tetragonal LiZn<sub>2</sub>ScO<sub>4</sub> in I-42m | HSE06 | unit-cell parameter a 6.466 Å | b-axis lattice constant 6.466 Å | c 9.272 Å | density 4.226 g/cm³ | ⟨d<sub>NN</sub>⟩ 1.987 Å
Sc4PdNi3 in R-3m, -1% biaxial strain in the (0001) plane | r2SCAN | unit-cell parameter a 4.468 Å | c 22.33 Å | density 5.968 g/cm³ | ⟨d<sub>NN</sub>⟩ 2.726 Å | shortest bond length from Ni to its first coordination sphere 2.719 Å | maximum distance from Ni to its first-shell neighbors 3.185 Å
tetragonal Cs<sub>2</sub>MnF<sub>2</sub>I<sub>4</sub> in I4/mmm | r2SCAN (remark: doubtful) | unit-cell parameter a 7.947 Å | c 11.13 Å
Ba2Ru3O8 in C2/m | r2SCAN | unit-cell parameter a 11.85 Å | b-axis lattice constant 6.351 Å | c 5.455 Å | density 6.099 g/cm³ | ⟨d<sub>NN</sub>⟩ 2.066 Å | interaxial angle β in the conventional cell 110.5 °
Sr2Pd3ZnGe4 in P-4m2, +0.5% uniaxial strain along [001] | r2SCAN | unit-cell parameter a 4.369 Å | c 10.41 Å | density 7.106 g/cm³ | ⟨d<sub>NN</sub>⟩ 2.706 Å | shortest bond length from Ge to its first coordination sphere 2.540 Å | maximum distance from Ge to its first-shell neighbors 2.575 Å
trigonal Al<sub>6</sub>Te<sub>2</sub>Se<sub>3</sub>S in P3m1 | HSE06+D3 | unit-cell parameter a 3.817 Å | c 25.42 Å | density 3.552 g/cm³ | ⟨d<sub>NN</sub>⟩ 2.491 Å | shortest bond length from Te to its first coordination sphere 2.601 Å | maximum distance from Te to its first-shell neighbors 2.601 Å
rhombohedral Sb<sub>2</sub>S<sub>3</sub> in R-3c | r2SCAN | unit-cell parameter a 7.554 Å | c 17.08 Å | density 4.011 g/cm³ | ⟨d<sub>NN</sub>⟩ 2.561 Å; vs lab value: Sb2S3 (orthorhombic, Pnma): density 4.562 g/cm³ (298 K)
tetragonal ordered Sr<sub>2.5</sub>Ca<sub>0.5</sub>Cd<sub>2</sub> in P4/mmm, biaxial ε<sub>∥</sub> = -1%, (001) plane | r2SCAN | unit-cell parameter a 4.012 Å | c 22.18 Å | density 4.315 g/cm³ | ⟨d<sub>NN</sub>⟩ 3.520 Å | shortest bond length from Ca to its first coordination sphere 4.012 Å | maximum distance from Ca to its first-shell neighbors 4.156 Å